First-principles data

GGA-PBEsol gives tetragonal strontium tungsten oxide ([001] axis strained by +3.6%, remaining dimensions unchanged) a mean distance to the nearest neighbour of 1.935 Å, a shortest distance from W to its first shell of neighbours of 1.799 Å and a longest distance from W to its first shell of neighbours of 1.799 Å.

r²SCAN gives a nanosheet of ordered Hf$_{0.5}$Zr$_{0.5}$S$_{2}$ (isotropic in-plane strain of -1.5%) a mean distance to the nearest neighbour of 2.537 Å, a height between the outermost atoms of 2.941 Å, a shortest distance from Hf to its first shell of neighbours of 2.527 Å and a longest distance from Hf to its first shell of neighbours of 2.534 Å.